DFT results

| Compound | Symmetry | System | Functional | Remark | Result |
|---|---|---|---|---|---|
| U2SiGeO7N | P1 | far pair | hybrid DFT (HSE06) | - | theoretical E_gap (HOMO-LUMO) 1.214 eV; net spin magnetization integrated over the cell 6 μ_B; largest local magnetic moment (spin contribution) 1.543 μ_B |
| Ba4Si5Ge3 | R3 | - | DFT (r2SCAN) | doubtful: the gap is so narrow that the bands may be inverted | electron effective mass 0.45 m0 |